{"formula": "NaCaBiWO6", "sg": "Pna2_1, orthorhombic", "xc": "DFT-r2SCAN", "shear elastic modulus [GPa]": 22, "modulus of elasticity [GPa]": 56}